Q: What does r2SCAN ΔSCF give for an Y–Y defect pair (YSn–YSn) in tetragonal SnO (charge +2, atom: Y with 5 O at 2.12 to 2.25 Å, part of the defect) (remark: such values missed their lab check, which had only other elements)?
A: The initial-state component of the Y 3d XPS chemical shift, referenced to yttrium substituting for tin in the +1 charge state is -0.97 eV.